With DFT (r2SCAN), we obtain for an O atom (bonded to 1 In, 2 Ga and 1 Zn; 2.68 Å from the defect) at an O vacancy holding two H (charge +2; as one H on metal and a hydroxyl; the missing O was bonded to 2 In and 2 Zn; nearest metals Zn at 1.7 Å, Zn at 1.9 Å, In at 2.9 Å, In at 3.4 Å and Ga at 3.5 Å) in amorphous InGaZnO4 cooled from the melt at 270 K/ps (remark: not checked against measurements; a learned potential made the glass; includes a lasting rearrangement of the glass; without the cell's charged background, about 0.2 eV higher per unit of positive charge; with the core hole its sign may differ) an initial-state O 1s binding energy relative to the average for oxygen in the defect-free film of 0.16 eV and an initial-state contribution to the O 1s binding energy shift, referenced to the same atom with no defect present of 0.07 eV.